Compound	Symmetry	Method	Remark	Result
BaSr	Pm-3m, #221	GGA-PBEsol	-	K_0 11 GPa
Ga5NP4	Imm2, #44	GGA-PBEsol	doubtful: the gap is so narrow that the bands may be inverted	electron effective mass m* 0.09 m0
CaPdTe	F-43m, #216	r²SCAN	-	volume 24.5 A^3/atom
Rb2MoCl4Br2	I4/mmm, #139	PBEsol+DMFT	-	long-time d-shell moment in the paramagnet (maximum over sites) 1.863 μB; maximum instantaneous local moment of a d shell 2.278 μB
In7PSb6	I-4m2, #119	M06-2X	-	calculated bandgap 2.39 eV
LaZn3Ga	I4mm, #107	WC	-	volume 18.7 A^3/atom
AgAuI2	C2/m	B1WC	without LO-TO splitting	highest Γ-point phonon frequency 203 1/cm
WAuNi2	I-4m2	EAM (force field)	-	lowest zone-center optical phonon frequency (negative if imaginary) 98.06 1/cm